First-principles data

According to SevenNet-l3i5 (machine-learned potential), RbKCaH4 in I4mm has a second-order elastic constant C44 of 13.38 GPa, a ν (Hill average) of 0.213, a polycrystalline longitudinal sound velocity of 4.368 km s⁻¹, a S-wave velocity of the polycrystalline material of 2.637 km s⁻¹ and an elastic Debye temperature θ_D of 315.3 K.
According to PET-MAD-S 1.6 (machine-learned potential), V4GaAlN2 in P-6m2 has a second-order elastic constant C44 of 144.5 GPa, a ν (Hill average) of 0.237, a polycrystalline longitudinal sound velocity of 7.788 km s⁻¹, a S-wave velocity of the polycrystalline material of 4.571 km s⁻¹ and an elastic Debye temperature θ_D of 671.6 K.